compound & space group & system & functional & result \\
\hline
SnCaBr4 & #12 & - & vdW-DF-cx & volume per atom 33.1 Å3/atom \\
1T-SiTe2 & P-3m1 & +2.4% uniaxial strain along [1-100], other dimensions held & DFT (LDA) & theoretical band-gap energy 0.00 eV \\
KRb2As & #194 & under biaxial strain of +0.5% in the (0001) plane & MACE-MPA-0 (machine-learned potential) & volume per atom 41.7 Å3/atom \\
CoIrSc4 & #123 & - & optPBE-vdW & enthalpy of formation -0.49 eV per atom \\